First-principles data

Formula & Functional & Remark & Energy of the substitutional Cl above the most stable state of Cl there [eV] & Energy of the Cl interstitial or interstitialcy above the most stable state of Cl there [eV] \\
\hline
Cl diffusion in bulk Mo & r²SCAN & this method missed its lab check & 0.00 & 2.98 \\